Computed values

## gas-phase dissociative ionization e⁻ + Hdmpd → (CH3)2CCHCCH2 + CH3⁺ + 2 e⁻, parent molecule: 2,4-dimethyl-1,3-pentadiene
r²SCAN-D4//ωB97X-D3(BJ) results
thermochemical threshold energy at 0 K: 13.35 eV

## Hf(NCO)⁺ + NCO + 2e⁻ channel in electron ionization of gas-phase Hf(NCO)₂
ωB97M-V//ωB97X-D3(BJ) results
remark: not checked against measurements; spin-contaminated
thermochemical threshold energy at 0 K: 12.03 eV